Crystal; Case; Theory; Remark; Result
reaction Ru(tmm)(CO)3* → Ru(tmm)(CO)2* + CO* on Ru(10-15); tmm: trimethylenemethane; optB88-vdW//rev-vdW-DF2; this method puts whole depositions too far uphill; energy change of the surface reaction, each species adsorbed on its own -0.92 eV
the reaction CH2CHCH* → CHCHCH* + H* on Si-terminated NiSi2(111); -; optB88-vdW//rev-vdW-DF2; not checked against measurements; energy change of the surface reaction, each species adsorbed on its own 0.32 eV
Si(100)-(2×1) passivated with one H per dimer atom (two per dimer); "etch step F2(g) → F (on a further Si and a further Si) + F (on its neighbour Si), with the surface's Si-Si parted (the first reaction of F2 near the Si-Si back bond of (*Ge)(*Si)(*SiH)SiH; Ge in place of one of the site's Si neighbours), 1.18 nm² slab cell"; rev-vdW-DF2//r²SCAN+rVV10; not checked against measurements; reaction energy from the separated reactants to the product -5.39 eV
*MoO2I → *MoOI + *O over Mo(321); -; optB88-vdW//rev-vdW-DF2; this method puts whole depositions too far uphill; energy change of the surface reaction, each species adsorbed on its own -0.77 eV
*CH2CHOH → *CH2COH + *H over Ni(111); -; RPBE//rev-vdW-DF2; not checked against measurements; energy change of the surface reaction, each species adsorbed on its own 0.00 eV
IrF* dissociation to Ir* and F* on Ir(111) at a preadsorbed O coverage of 7.8 nm⁻²; slab cell with a surface area of 1.03 nm²; rev-vdW-DF2; this method puts whole depositions too far uphill; energy change of the surface reaction, each species adsorbed on its own 0.16 eV
clean (111) surface of copper; "reaction AlMe2(OiPr) → AlMe(OiPr)* + Me* (AlMe2(OiPr) = isopropoxodimethylaluminium) at a full inhibitor layer of acetic acid (bound by AcOH → C2H3O2* + ½ H2; 6.7 per nm²), less one molecule per cell,, in-plane cell area 1.48 nm²"; rev-vdW-DF2//r²SCAN+rVV10; "not checked against measurements; the inhibitors move aside, over an unknown barrier"; reaction energy with the products still adsorbed, referenced to the separated reactants -1.79 eV
the reaction CH2OH* → HCHO* + H* on Mo/N-terminated β-Mo2N(001); -; optB88-vdW//rev-vdW-DF2; "not checked against measurements; the program warned about an electronic state"; energy change of the surface reaction, each species adsorbed on its own -0.84 eV
dissociation step *CNC(CH3)(O)NC → *CH3C(O)NC + *CN on the (111) facet of Rh; -; optB88-vdW//rev-vdW-DF2; not checked against measurements; energy change of the surface reaction, each species adsorbed on its own -0.81 eV
reaction MoH2Cp2* → MoH2(cyclo[CCHCHCHCH])(Cp)* + H* on Si-terminated Mo3Si(110); -; r²SCAN+rVV10//rev-vdW-DF2; this method puts whole depositions too far uphill; energy change of the surface reaction, each species adsorbed on its own -1.18 eV
clean (0001) surface of cobalt; "reaction hexyne → C6H9* + H* (by C-H scission; hexyne = 3-hexyne), in-plane cell area 0.84 nm²"; optB88-vdW//r²SCAN+rVV10; not checked against measurements; energy change from isolated reactants to adsorbed products, surface annealed -2.61 eV
bare InN(10-10) surface; reaction Be (adatom) + In (top layer) → Be (top layer) + In (adatom) (an adatom's exchange into the top layer), in-plane supercell area 1.61 nm²; RPBE//r²SCAN+rVV10; "not checked against measurements; a carrier lies partly on the slab's underside"; energy change of the reaction -1.74 eV